Computed values

LiGeTe2(100) surface (space group P-1, No. 2); r2SCAN; adsorption energy of whole H2 in r2SCAN -0.09 eV
NbTa3C4(201) surface (space group Cmmm, No. 65); r2SCAN; adsorption energy of whole H2 in r2SCAN -0.11 eV
Y3InN2 (space group P63/mmc), (10-10) surface; r2SCAN; adsorption energy of whole H2 in r2SCAN -0.10 eV
AlGaTe3(010) surface (space group Cc, No. 9); r2SCAN; adsorption energy of whole H2 in r2SCAN -0.06 eV
BeCu2GeTe4(100) surface (space group I-4, No. 82); r2SCAN; adsorption energy of whole H2 in r2SCAN -0.28 eV
PtScGe(101) surface (space group Pnma, No. 62); r2SCAN; adsorption energy of whole H2 in r2SCAN -0.27 eV
Sr2Fe2Ge2N (space group C2/m), (001) surface; r2SCAN; adsorption energy of whole H2 in r2SCAN -0.11 eV